Calculated properties

[r²SCAN ΔSCF on HSE06 geometries] fully strained Si0.5Ge0.5 epilayer on (001)-oriented silicon, Ge atom (bonded to 1 Si at 2.40 Å and 2 Ge at 2.46 to 2.51 Å; 3.5 Å from the defect's centre; 3.2 Å into the Si0.5Ge0.5 from the interface) at a Ge vacancy (charge -2; 0.7 Å into the Si0.5Ge0.5 from the interface) in a stack (remark: atoms' shifts narrowly missed their lab check; one small model of the interface): core-level Ge 2p binding-energy shift (relative to the mean line inside the Si0.5Ge0.5 without the defect) = -0.92 eV